DFT results

Q: What does ωB97X-D3(BJ) give for gaseous Ni(PF3)3 (name: tris(trifluorophosphine)nickel)?
A: The Hirshfeld charge q(Ni) is -0.19 e and the Hirshfeld charge on each trifluorophosphine ligand is 0.07 e.

Task: estimate the ωB97X-D3(BJ) result for gaseous Ni(MeCp)H⁺ (doublet, cation of: hydrido(methylcyclopentadienyl)nickel).
Answer: Hirshfeld charge q(Ni) 0.43 e, methylcyclopentadienyl ligand charge (Hirshfeld) 0.58 e, Hirshfeld charge on the terminal H atom bonded to the central Ni -0.01 e, Hirshfeld atomic spin population of nickel 0.86, net spin on the CH₃C₅H₄ ligand in the Hirshfeld scheme 0.16 and Hirshfeld spin density on the terminal H of the central Ni atom -0.02

Task: estimate the ωB97X-D3(BJ) result for gaseous Ni(dmap)⁻ (triplet, anion of: (1-dimethylamino-2-propoxo)nickel) (remark: a ground state's spin is unsure).
Answer: Hirshfeld charge q(Ni) -0.45 e, Hirshfeld charge on the 1-dimethylamino-2-propoxo ligand -0.55 e, Hirshfeld atomic spin population of nickel 1.79 and Hirshfeld spin population on the 1-dimethylamino-2-propoxo ligand 0.21

Q: What does ωB97X-D3(BJ) give for gaseous NiF⁺ (triplet, cation of: nickel monofluoride)?
A: The Hirshfeld charge q(Ni) is 1.14 e, the Hirshfeld charge q(F) is -0.14 e, the Hirshfeld atomic spin population of nickel is 1.70 and the Hirshfeld atomic spin population of fluorine is 0.30.

Task: estimate the ωB97X-D3(BJ) result for gaseous Ni(CO)2(SMe2)⁺ (doublet, cation of: dicarbonyl(dimethyl sulfide)nickel).
Answer: Hirshfeld charge q(Ni) 0.17 e, minimum Hirshfeld fragment charge of one carbonyl ligand 0.19 e, highest Hirshfeld charge on any carbonyl ligand 0.21 e, Hirshfeld charge on the dimethyl sulfide ligand 0.43 e, Hirshfeld atomic spin population of nickel 0.90 and min. Hirshfeld spin on one CO ligand 0.02

Q: What does ωB97X-D3(BJ) give for gaseous NiBr2⁺ (doublet, rearranged, cation of: nickel dibromide) (remark: a ground state's spin is unsure)?
A: The Hirshfeld charge q(Ni) is 0.67 e, the charge on each bromine atom by Hirshfeld partitioning is 0.16 e, the Hirshfeld atomic spin population of nickel is 1.52 and the Hirshfeld spin population ρ_spin of each Br is -0.26.

Task: estimate the ωB97X-D3(BJ) result for gaseous Ni(CO)2(PF3)⁻ (doublet, anion of: dicarbonyl(trifluorophosphine)nickel).
Answer: Hirshfeld charge q(Ni) -0.26 e, Hirshfeld charge on each CO ligand -0.24 e, Hirshfeld charge of the trifluorophosphine ligand -0.26 e, Hirshfeld atomic spin population of nickel 0.16, Hirshfeld spin density on each carbonyl ligand 0.29 and Hirshfeld spin population on the trifluorophosphine ligand 0.25

Task: estimate the ωB97X-D3(BJ) result for gaseous Ni(PF3)2⁺ (doublet, cation of: bis(trifluorophosphine)nickel).
Answer: Hirshfeld charge q(Ni) 0.27 e, Hirshfeld charge on each trifluorophosphine ligand 0.37 e, Hirshfeld atomic spin population of nickel 0.98 and Hirshfeld spin population on each trifluorophosphine ligand 0.01

Task: estimate the ωB97X-D3(BJ) result for gaseous Ni(acac)⁻ (triplet, anion of: (acetylacetonato)nickel).
Answer: Hirshfeld charge q(Ni) -0.46 e, acac ligand charge (Hirshfeld) -0.54 e, Hirshfeld atomic spin population of nickel 1.88 and Hirshfeld spin population on the acetylacetonato ligand 0.11

Q: What does ωB97X-D3(BJ) give for gaseous NiF3⁺ (quintet, cation of: nickel trifluoride) (remark: a ground state's spin is unsure)?
A: The Hirshfeld charge q(Ni) is 0.91 e, the minimum Hirshfeld charge on a single F atom is -0.06 e, the highest q_Hirshfeld among the F atoms is 0.21 e, the Hirshfeld atomic spin population of nickel is 2.08, the minimum Hirshfeld atomic spin population ρs(F) is 0.44 and the max. Hirshfeld spin on any one F atom is 1.03.

Q: What does ωB97X-D3(BJ) give for gaseous Ni(CO)2(SMe2)⁻ (doublet, anion of: dicarbonyl(dimethyl sulfide)nickel) (remark: more diffuse functions might bind the anion more)?
A: The Hirshfeld charge q(Ni) is -0.28 e, the Hirshfeld charge on each CO ligand is -0.36 e, the Hirshfeld charge on the dimethyl sulfide ligand is 0.01 e, the Hirshfeld atomic spin population of nickel is 0.13, the Hirshfeld spin density on each carbonyl ligand is 0.37 and the Hirshfeld spin population on the dimethyl sulfide ligand is 0.12.

Q: What does ωB97X-D3(BJ) give for gaseous Ni(CO)2(NCMe)⁻ (doublet, anion of: (acetonitrile)dicarbonylnickel)?
A: The Hirshfeld charge q(Ni) is -0.09 e, the Hirshfeld charge on each CO ligand is -0.21 e, the Hirshfeld charge on the acetonitrile ligand is -0.50 e, the Hirshfeld atomic spin population of nickel is 0.01, the Hirshfeld spin density on each carbonyl ligand is 0.09 and the Hirshfeld spin population on the acetonitrile ligand is 0.82.